tetragonal FeTi4Zn [P4/mmm]
functional: r2SCAN
near-Fermi-level density of states (DOS, window half-width ≈ 0.4 eV): 0.731 states/eV per atom

cubic Co7Ga [Fm-3m], Ge_Ga, 1 in 4
functional: PBEsol
near-Fermi-level density of states (DOS, window half-width ≈ 0.4 eV): 1.393 states/eV per atom
degree of spin polarisation around E_F: -53.42 %
highest spin magnetic moment among all atomic sites: 1.537 μ_B